First-principles data

Hf2Te3 in R-3
functional: HSE06
computed band-gap energy: 0.00 eV

orthorhombic Rh2Ge in Pnma
functional: GGA-PBEsol
DOS within ~0.4 eV of E_F: 0.701 states/eV per atom

hexagonal ScPd6Sn2(10-10) slab in P-62m, film thickness 12.9 Å
functional: HSE06
DOS within ~0.2 eV of E_F: 0.285 states/eV per atom

trigonal HfZr2Co3 in P-3m1
functional: r²SCAN
remark: doubtful
lowest optical phonon frequency at Γ (imaginary shown as negative): 79.96 cm⁻¹

orthorhombic Ag3PSe4 in Pmn2_1, Ni_Ag defect (site 2 of 2), 1 of 12 replaced
functional: HSE06
computed widest gap in the density of states around E_F: 1.377 eV
computed highest occupied to lowest unoccupied eigenvalue gap: 1.377 eV
net μ_spin per cell: 1 Bohr magnetons
largest local spin magnetic moment μ_spin: 0.920 Bohr magnetons

trigonal TiSn3S8 in P3m1, P_S defect (site 6 of 8), 1 of 24 replaced
functional: DD-r2SCANH
remark: doubtful: the k-mesh, or the interpolation on it, may be too coarse
computed widest gap in the density of states around E_F: 1.018 eV
net μ_spin per cell: 0.000 Bohr magnetons
largest local spin magnetic moment μ_spin: 0.001 Bohr magnetons

L12 PdCu3
functional: optB86b-vdW
DOS within ~0.4 eV of E_F: 0.388 states/eV per atom

orthorhombic B2PN in Amm2
functional: r2SCAN-L
remark: doubtful: it includes the strain energy of another functional's geometry
formation energy referenced to the Fmm2 phases of BN and BP: 402.6 meV per atom